DFT results

Calculations on Ti₂Ni₂GeSb (space group No. 122) with r2SCAN yield a volume of 16.0 Å³ per atom.

With r2SCAN+rVV10, we obtain for Sr3Sn2N2 (space group P21/m) a unscreened plasma energy of free electrons of 2.67 eV, a least unscreened plasma energy over polarisations of 0.46 eV, a lowest plasmon of 11.41 eV, a sunlight absorbed by an opaque piece of 65 %, a daylight through a 10 nm film of 51 % and a width of hyperbolic range of 1.03 eV.

Calculations on Na₂H₄TeO₆ (space group No. 15) with r2SCAN+rVV10 yield a field gradient Vzz (Te) of 10.8 ×10²¹ V/m² and a field gradient's asymmetry (Te) of 0.68.

Calculations on FeP₃ (space group No. 204) with r2SCAN yield a magnetisation of 0.18 T and a spin polarisation at Fermi level of -64 %.